First-principles data

compound; symmetry; method; lowest q = 0 optical phonon frequency ν_opt (minus sign if imaginary) [cm-1]
Sc₆SiS₅; C2/m, no. 12; PET-OMAD-S (machine-learned potential); 143.4
LaAg₃Zn₂; P6₃/mmc, no. 194; PET-OMAD-S (machine-learned potential); 36.79
FePt2Au; R-3m; EAM (force field); 43.89
Zn₃STe₂; Imm2, no. 44; PBEsol; 54.15
WCoPt; Imm2; PBEsol; 123.5
InNiO3; Pnma; MACE-MPA-0 (machine-learned potential); -139.9
Cs₂TaBr₂I₄; C2/m, no. 12; SevenNet-l3i5 (machine-learned potential); 13.40
Hf₄Fe; I4/m, no. 87; PET-OMat-S (machine-learned potential); 21.56
Y2ScInN4; Pmm2; PBEsol; -114.5
Y₂AuSi₂; P4/mbm, no. 127; PBEsol; 44.43
Ba2SrGe6; Immm; PBEsol; 40.29
MoRh₂Zn; P4/mmm, no. 123; LDA; 142.8
Po₃Bi₂; R-3m, no. 166; PET-MAD-S 1.6+D3(BJ) (machine-learned potential); 32.90
Ca2Pd; P-62m; PBEsol; 54.40
YRh2Zn2; P4/mbm; MACE-MPA-0 (machine-learned potential); 15.54
Co₃Cu; R-3m, no. 166; PBEsol; 100.1
barium hafnium sulfide; Cmcm, no. 63; PBEsol; 23.03
WTiSi2C4; P3m1; PET-MAD-S 1.6 (machine-learned potential); 97.34
BeCdSe₂; Pna2₁, no. 33; PET-OMat-S (machine-learned potential); 47.58
Ti₂Nb₂CN₃; C2/m, no. 12; PBEsol; 140.0
Ti₂Pd₃Ag; P4/mmm, no. 123; MACE-MPA-0 (machine-learned potential); 59.81
TiAgAl₂; I-4m2, no. 119; PBEsol+SOC; 156.5
BaAgGaGe₂; I-4m2, no. 119; PET-MAD-S 1.6 (machine-learned potential); 26.48
Ti₂RuNiSb₂; I-42d, no. 122; PBEsol; 107.8
IrIn₂O₆; Pnnm, no. 58; MACE-MPA-0 (machine-learned potential); 57.66
Zr₂Rh₂Ag; P4/mbm, no. 127; SevenNet-l3i5 (machine-learned potential); 49.47
In₃GaN₂As₂; Cm, no. 8; PBEsol; 42.89
AgCu; Cmmm, no. 65; PET-MAD-S 1.6 (machine-learned potential); 74.72